First-principles data

magnesium palladium platinum oxide MgPd2PtO6 (Cmmm), samarium on the palladium site; hybrid DFT (HSE06) (remark: 4f levels left out); (0/−1) CTL above the VBM: 0.01 eV; (0/−1) CTL below the CBM: 0.48 eV
tilasite (AsCaFMgO4), magnesium vacancy; r2SCAN with HSE06 band edges; E_ZPL (electron capture, initial charge -1): 4.06 eV; dFC (electron capture, initial charge state -1): 1.63 eV; mean phonon energy ħω for electron capture at q = -1: 61 meV; lower limit of the Huang-Rhys parameter for electron capture at q = -1: 26.9; classical CC-diagram barrier to nonradiative electron trapping by a defect of charge -1: 0.90 eV; luminescence band maximum for radiative capture of an electron by the defect with charge -1: 2.43 eV